Be3Na2S4 (P-6m2, #187) by PBE => electron band mass 0.57 m_0
chalcopyrite ZnSiAs2 (I-42d) by PBEsol (remark: doubtful) => electron band mass 0.34 m_0